First-principles data

| Formula | Symmetry | Theory | Magnetic moment per atom [Bohr magnetons per atom] |
|---|---|---|---|
| VK5O5 | C2/c, #15 | r2SCAN | 0.00 |
| NdS3 | Cmcm, #63 | BEEF-vdW | 0.73 |